Computed values

Formula	Space group	Case	experiment	Method	Remark	Result
Mg₂ScSn	P4/mmm	-	-	BEEF-vdW	-	lowest ω_opt(Γ) (< 0 if imaginary) 141.9 cm-1
Ga2Al3P5	R3m	at 1 GPa	-	r2SCAN meta-GGA	-	lowest ω_opt(Γ) (< 0 if imaginary) 68.46 cm-1; mean electronic dielectric constant ε∞ 8.073; mean long-wavelength refractive index 2.841; Δn (ne − no) -0.017
B3Al3P2Sb4	P3m1	-	-	HSE06 hybrid DFT	-	lowest ω_opt(Γ) (< 0 if imaginary) -36.73 cm-1
Ta2ZrN3	Ima2	-	-	PET-OMat-S (machine-learned potential)	-	lowest ω_opt(Γ) (< 0 if imaginary) 148.7 cm-1
ScSnIO₆	P312	ε_biax = +2.4% in the (0001) plane, all other strains zero	-	r2SCAN meta-GGA	-	lowest ω_opt(Γ) (< 0 if imaginary) -48.51 cm-1; mean electronic dielectric constant ε∞ 4.797; mean long-wavelength refractive index 2.190
hexagonal titanium diboride	-	under uniaxial strain of -0.75% in the [112̄0] direction	-	r2SCAN meta-GGA	-	lowest ω_opt(Γ) (< 0 if imaginary) 518.5 cm-1
Ti₂Ag	I4/mmm	under uniaxial strain of +1% in the [100] direction	-	DFT (PBEsol)	-	lowest ω_opt(Γ) (< 0 if imaginary) 133.3 cm-1
SrLi₂SiTe₄	I4̄2m	ε_biax = +2.4% in the (001) plane, all other strains zero	-	MACE-MPA-0 (machine-learned potential)	-	lowest ω_opt(Γ) (< 0 if imaginary) 39.59 cm-1
strontium gallate (SrGa₂O₄)	Pnma	at the lattice parameters of SrAl₂O₄	-	DFT (PBEsol)	-	lowest ω_opt(Γ) (< 0 if imaginary) 101.3 cm-1
NbGa₃	I4/mmm	under uniaxial strain of -0.8% in the [001] direction	-	PET-OMat-S (machine-learned potential)	-	lowest ω_opt(Γ) (< 0 if imaginary) 97.64 cm-1
Sr4SSe3	Pmmm	-	-	r2SCAN meta-GGA	-	lowest ω_opt(Γ) (< 0 if imaginary) 72.12 cm-1; mean electronic dielectric constant ε∞ 4.587; mean long-wavelength refractive index 2.142
VWIrPt	Pmmm	-	-	HSE06 hybrid DFT	-	lowest ω_opt(Γ) (< 0 if imaginary) 90.42 cm-1
LiNaMoO₄	I4̄	-	-	DFT (PBEsol)	-	lowest ω_opt(Γ) (< 0 if imaginary) 127.1 cm-1; mean electronic dielectric constant ε∞ 2.584; mean long-wavelength refractive index 1.608; Δn (ne − no) 0.041
NaH₂I	Pmmn	-	-	DFT (PBEsol)	doubtful: two programs disagree under PBEsol	lowest ω_opt(Γ) (< 0 if imaginary) -157.9 cm-1
ZB gallium arsenide	-	under uniaxial strain of +1.2% in the [111] direction	-	DFT (PBEsol)	-	lowest ω_opt(Γ) (< 0 if imaginary) 258.6 cm-1
Na₂LiSbSe₄	I4̄	at the lattice parameters of Na₂LiPSe₄	-	DFT (PBEsol)	-	lowest ω_opt(Γ) (< 0 if imaginary) -35.45 cm-1
NaLi₂BiBr₆	R3	-	-	r2SCAN meta-GGA	-	lowest ω_opt(Γ) (< 0 if imaginary) 48.88 cm-1
Cs₂KAlCl₆	Fm3̄m	-	-	DFT (PBEsol)	-	lowest ω_opt(Γ) (< 0 if imaginary) 13.44 cm-1; mean electronic dielectric constant ε∞ 2.786; mean long-wavelength refractive index 1.669; Δn (ne − no) 0.000
LiHfPdGa	F4̄3m	-	-	PET-OMAD-S+D3(BJ) (machine-learned potential)	-	lowest ω_opt(Γ) (< 0 if imaginary) 165.0 cm-1
cesium hexabromoselenate (Cs₂SeBr₆)	Fm3̄m	-	-	DFT (PBEsol)	-	lowest ω_opt(Γ) (< 0 if imaginary) 38.12 cm-1
In₂Al₂N₃As	Pmm2	at the lattice parameters of Ga₂Al₂N₃As	-	DFT (PBEsol)	-	lowest ω_opt(Γ) (< 0 if imaginary) 27.74 cm-1
wurtzite GaN	P63mc	+1.5% shear strain between [0001] and [1-100]	GaN (P63mc): thermal conductivity 2 W/(cm K) (single crystal, 1e+18 carriers per cm³, in the basal plane, 298 K, n-type, laser flash); unstrained GaN (P63mc): thermal conductivity 200 W/(m K) (along c); unstrained GaN (wurtzite, P63mc): thermal conductivity 2 W/(cm K)	DFT (PBEsol)	-	lowest ω_opt(Γ) (< 0 if imaginary) 137.8 cm-1; mean κ_lat (T = 300 K) 216.2 W/(m K); phonon thermal conductivity κph in the plane normal to c at room temperature 218.4 W/(m K); κL along the c axis at room temperature 211.9 W/(m K); Tr(κL)/3 at room temperature with zero isotopic mass variance 294.1 W/(m K)
GaAlAsSb	R3m	-	-	DFT (PBEsol)	-	lowest ω_opt(Γ) (< 0 if imaginary) 50.17 cm-1
PdPtH₆	R3̄	+1.6% equibiaxial strain in (101̄0)	-	r2SCAN meta-GGA	-	lowest ω_opt(Γ) (< 0 if imaginary) 125.7 cm-1
magnesium cyanamide (MgCN₂)	P6₃/mmc	-	-	r2SCAN meta-GGA	-	lowest ω_opt(Γ) (< 0 if imaginary) 38.16 cm-1; mean κ_lat (T = 300 K) 24.36 W/(m K); phonon thermal conductivity κph in the plane normal to c at room temperature 24.02 W/(m K); κL along the c axis at room temperature 25.05 W/(m K); Tr(κL)/3 at room temperature with zero isotopic mass variance 25.21 W/(m K)
Hf2MoFe	Fm-3m	-	-	HSE06 hybrid DFT	-	lowest ω_opt(Γ) (< 0 if imaginary) 147.9 cm-1
ScCu₄Cd	F4̄3m	+2.4% equibiaxial strain in (110)	-	DFT (PBEsol)	-	lowest ω_opt(Γ) (< 0 if imaginary) 103.4 cm-1
hexagonal-diamond Ge	P63/mmc	-1.2% biaxial strain in the (11-20) plane	-	vdW-DF3-opt2	-	lowest ω_opt(Γ) (< 0 if imaginary) 26.03 cm-1
Cs₂TiBr₅I	I4mm	+0.5% equibiaxial strain in (110)	-	r2SCAN meta-GGA	-	lowest ω_opt(Γ) (< 0 if imaginary) 28.81 cm-1; mean electronic dielectric constant ε∞ 3.713; mean long-wavelength refractive index 1.927
Mg₂Al₂Se₃Te₂	P3̄m1	-	-	PET-OMAD-S+D3(BJ) (machine-learned potential)	-	lowest ω_opt(Γ) (< 0 if imaginary) 32.43 cm-1
Si4S7O	P1	-	-	DFT (PBEsol)	-	lowest ω_opt(Γ) (< 0 if imaginary) 58.04 cm-1
Al₂BiAsTe₄	P2/m	-	-	DFT (PBEsol)	-	lowest ω_opt(Γ) (< 0 if imaginary) -44.06 cm-1